DFT results

crystal	symmetry	system	theory	emission FWHM at 300 K for hole capture in charge state -1 [eV]
Al3 As4 In1	P-43m, No. 215	iridium on the indium site, chemically ordered alloy	DFT-HSE06	0.26